Ag₂CdSnTe₃S (space group Cm) | r2SCAN+rVV10 | elastic shear modulus 12.9 GPa | elastic modulus (E) 35.4 GPa | Poisson's ratio 0.37 | ρ 5.83 g/cm3 | incompressibility K 46.0 GPa | universal anisotropy factor AU 1.1
Ba₂InAl (space group Imm2) | r2SCAN | elastic shear modulus 16.1 GPa | elastic modulus (E) 40.5 GPa | Poisson's ratio 0.26 | ρ 4.87 g/cm3 | incompressibility K 27.5 GPa | universal anisotropy factor AU 0.86
BiScSe2 (space group R-3m) | r2SCAN+rVV10 | elastic shear modulus 18.2 GPa | elastic modulus (E) 49.4 GPa | Poisson's ratio 0.36 | ρ 6.29 g/cm3 | incompressibility K 54.2 GPa | universal anisotropy factor AU 6.9
Y₂Ni (space group C2/m) | r2SCAN | elastic shear modulus 25.5 GPa | elastic modulus (E) 65.7 GPa | Poisson's ratio 0.29 | ρ 5.34 g/cm3 | incompressibility K 50.6 GPa | universal anisotropy factor AU 0.39
LiPd2Tl (space group I4/mmm) | r2SCAN | elastic shear modulus 36.9 GPa | elastic modulus (E) 99.3 GPa | Poisson's ratio 0.34 | ρ 10.9 g/cm3 | incompressibility K 106 GPa | universal anisotropy factor AU 0.98
Hf₂PtAu₃ (space group P4mm) | r2SCAN | elastic shear modulus 70.7 GPa | elastic modulus (E) 188 GPa | Poisson's ratio 0.33 | ρ 17.6 g/cm3 | incompressibility K 183 GPa | universal anisotropy factor AU 1.4
Sr₃VSi₂O₈ (space group P3̄m1) | r2SCAN+U | elastic shear modulus 65.5 GPa | elastic modulus (E) 164 GPa | Poisson's ratio 0.25 | ρ 4.57 g/cm3 | incompressibility K 109 GPa | universal anisotropy factor AU 0.52
Fe₄Pt₅Ag (space group P4/mmm) | r2SCAN | elastic shear modulus 71.7 GPa | elastic modulus (E) 192 GPa | Poisson's ratio 0.34 | ρ 15.1 g/cm3 | incompressibility K 201 GPa | universal anisotropy factor AU 0.74
BiAsO₄ (bismuth arsenate) (space group P2₁/c) | r2SCAN | elastic shear modulus 41.8 GPa | elastic modulus (E) 108 GPa | Poisson's ratio 0.29 | ρ 7.14 g/cm3 | incompressibility K 83.0 GPa | universal anisotropy factor AU 0.70; vs measured: density 7.14 g/cm³ (monoclinic, 298 K)
YbNiAl (space group P-62m) | r2SCAN | elastic shear modulus 34.5 GPa | elastic modulus (E) 91.6 GPa | Poisson's ratio 0.33 | ρ 8.18 g/cm3 | incompressibility K 88.1 GPa | universal anisotropy factor AU 1.1
GdNi₃Al₉ (space group R32) | r2SCAN | elastic shear modulus 85.5 GPa | elastic modulus (E) 205 GPa | Poisson's ratio 0.20 | ρ 4.61 g/cm3 | incompressibility K 113 GPa | universal anisotropy factor AU 0.02
TiTa2O6 (space group P42/mnm) | r2SCAN+U | elastic shear modulus 89.0 GPa | elastic modulus (E) 232 GPa | Poisson's ratio 0.31 | ρ 7.92 g/cm3 | incompressibility K 199 GPa | universal anisotropy factor AU 1.7
CaScPd₂Ga₂ (space group P3̄m1) | r2SCAN | elastic shear modulus 28.4 GPa | elastic modulus (E) 75.9 GPa | Poisson's ratio 0.34 | ρ 6.21 g/cm3 | incompressibility K 70.4 GPa | universal anisotropy factor AU 0.49
Nb₃Cl₈ (triniobium octachloride) (space group P3̄m1) | r2SCAN+rVV10 | elastic shear modulus 19.8 GPa | elastic modulus (E) 49.7 GPa | Poisson's ratio 0.26 | ρ 3.87 g/cm3 | incompressibility K 27.5 GPa | universal anisotropy factor AU 4.6; vs measured: density 3.87 g/cm³ (hexagonal, X-ray density)
Ba5Au2Zn (space group I4/mcm) | r2SCAN | elastic shear modulus 5.8 GPa | elastic modulus (E) 15.8 GPa | Poisson's ratio 0.37 | ρ 5.98 g/cm3 | incompressibility K 20.0 GPa | universal anisotropy factor AU 0.14
Ni₃InSn₂ (space group P6/mmm) | r2SCAN | elastic shear modulus 59.1 GPa | elastic modulus (E) 153 GPa | Poisson's ratio 0.30 | ρ 8.60 g/cm3 | incompressibility K 125 GPa | universal anisotropy factor AU 0.17
NbV₂Se₄ (space group C2/m) | r2SCAN | elastic shear modulus 50.5 GPa | elastic modulus (E) 123 GPa | Poisson's ratio 0.22 | ρ 6.00 g/cm3 | incompressibility K 71.3 GPa | universal anisotropy factor AU 0.30
Zr₅AgSb₃ (space group P6₃/mcm) | r2SCAN | elastic shear modulus 64.9 GPa | elastic modulus (E) 165 GPa | Poisson's ratio 0.27 | ρ 7.99 g/cm3 | incompressibility K 121 GPa | universal anisotropy factor AU 0.25
Sc₃TiFe₈ (space group R3m) | r2SCAN | elastic shear modulus 79.3 GPa | elastic modulus (E) 199 GPa | Poisson's ratio 0.26 | ρ 6.11 g/cm3 | incompressibility K 136 GPa | universal anisotropy factor AU 0.10
Li₂Pb₂CuB₄O₁₀ (space group C2/c) | r2SCAN | elastic shear modulus 32.8 GPa | elastic modulus (E) 83.7 GPa | Poisson's ratio 0.28 | ρ 5.03 g/cm3 | incompressibility K 58.0 GPa | universal anisotropy factor AU 2.1
HfRh₅P (space group P4/mmm) | r2SCAN | elastic shear modulus 109 GPa | elastic modulus (E) 284 GPa | Poisson's ratio 0.30 | ρ 11.8 g/cm3 | incompressibility K 241 GPa | universal anisotropy factor AU 0.33
Pd7GaTe2 (space group I4/mmm) | r2SCAN | elastic shear modulus 29.4 GPa | elastic modulus (E) 82.1 GPa | Poisson's ratio 0.40 | ρ 10 g/cm3 | incompressibility K 131 GPa | universal anisotropy factor AU 3.8
La₄PdAg (space group P4/mcc) | r2SCAN | elastic shear modulus 11.0 GPa | elastic modulus (E) 30.5 GPa | Poisson's ratio 0.38 | ρ 6.97 g/cm3 | incompressibility K 42.1 GPa | universal anisotropy factor AU 0.35
NbMn₄Fe (space group F4̄3m) | r2SCAN | elastic shear modulus 90.8 GPa | elastic modulus (E) 221 GPa | Poisson's ratio 0.22 | ρ 7.69 g/cm3 | incompressibility K 131 GPa | universal anisotropy factor AU 0.00